First-principles data

| Formula | Space group | System | Functional | Remark | Result |
|---|---|---|---|---|---|
| Ga7AlAs8 | F-43m | neutral As vacancy, site 16e at 0.88 0.88 0.88, As-rich | r2SCAN | - | defect formation energy without geometry optimisation 4.22 eV; change in net magnetisation 0.9 Bohr magnetons |
| HoAuSn | F-43m | neutral Au vacancy, Au-rich | r2SCAN | - | defect formation energy without geometry optimisation 2.35 eV |
| CuZn2AlS4 (copper zinc aluminum sulfide) | I-42m | neutral Al vacancy, Al-rich limit | r2SCAN | - | defect formation energy without geometry optimisation 5.87 eV |
| CaCu3Rh4O12 (calcium copper rhodium oxide) | Im-3 | neutral O vacancy, O-rich limit | r2SCAN | Another defect let the crystal relax to a form that is 3 meV per atom lower, so the crystal may be unstable, though in a metal so small a gain may come from the sampling of k-points | defect formation energy without geometry optimisation 3.19 eV; change in net magnetisation -0.2 Bohr magnetons |
| layered hexagonal MgMoN2 | - | neutral N vacancy, N-rich limit | r2SCAN | - | defect formation energy without geometry optimisation 3.81 eV; change in net magnetisation 1 Bohr magnetons |
| Sc2ZrN2 (scandium zirconium nitride) | Immm | neutral Sc vacancy, Sc-rich limit | r2SCAN | - | defect formation energy without geometry optimisation 4.36 eV; change in net magnetisation 0.0 Bohr magnetons |
| LaPt2B | P6222 | neutral Pt vacancy, Pt-rich | r2SCAN | - | defect formation energy without geometry optimisation 2.83 eV; change in net magnetisation 0.0 Bohr magnetons |
| Cu2CdGeSeS3 | Cm | neutral Cu vacancy, Cu-rich limit | r2SCAN | - | defect formation energy without geometry optimisation 0.71 eV |